zinc metasilicate in Amm2; r²SCAN; calculated band gap 3.49 eV
SnGa₂Y₃Ge in Cm; r²SCAN; calculated band gap 0.00 eV
ZnAgAu₂ in P4/mmm, (110) facet, 8.5 Å slab; HSE06; calculated band gap 0.00 eV
Al₂PdZr₂ in P4/mbm, (100) facet, 16.2 Å slab; HSE06; calculated band gap 0.00 eV
Ga₂Zr₂La in I4/mmm; r²SCAN; calculated band gap 0.00 eV
VTiO₄ in C2/m, (001) facet, 6.2 Å slab; HSE06; calculated band gap 2.33 eV
SnZrS₄ in Pmn2₁, nanosheet, 2L; r²SCAN+rVV10; calculated band gap 0.62 eV
LaScRhSi2 in I-4m2, (100) surface, 6.2 Å film; r²SCAN; calculated band gap 0.00 eV
Y₃PTe₂ in P3̄m1; SCAN+rVV10; calculated band gap 0.00 eV
SnY₄Te₄ in C2/m, (010) facet, 4.3 Å slab; SCAN+rVV10; calculated band gap 0.59 eV
MnTi₂SeS₅ in Cm; rVV10; calculated band gap 0.00 eV
KLuO2 in P63/mmc, (11-20) surface, 8.4 Å film; HSE06; calculated band gap 2.92 eV
Co₂LuGe₂ in I4/mmm; r²SCAN+rVV10; calculated band gap 0.00 eV
MnCs₂F₂Cl₄ in I4/mmm, (100) facet, 3.4 Å slab; HISS; calculated band gap 2.70 eV
ordered In₀.₅Al₀.₅As₀.₅Sb₀.₅ in R3m, (112̄0) facet, 4.3 Å slab; HSE06; calculated band gap 2.13 eV
CoPTe in P2₁/c, (100) facet, 11.5 Å slab; PBEsol; calculated band gap 0.00 eV